{"formula": "loss of one H atom from adsorbed CHCHCCHCCH to the Rh(100) surface, leaving CHCCHCCHC* and H*", "xc": "rev-vdW-DF2", "remark": "this method missed its lab check", "forward activation barrier from the adsorbed reactant [eV]": 0.67}
{"formula": "monoclinic zirconia", "case": "iridium incorporated on the zirconium sublattice (IrZr), charge -3, atom: Ir with 4 O at 2.00 to 2.08 Å and 2 Zr at 2.68 to 2.78 Å, part of the defect", "xc": "HSE06 ΔSCF on r²SCAN geometries", "remark": "such values missed their lab check, which had only other elements; the frozen core may make Ir's shifts too large", "Ir 4f binding energy minus that of iridium substituting for zirconium in charge state -1 [eV]": -2.43}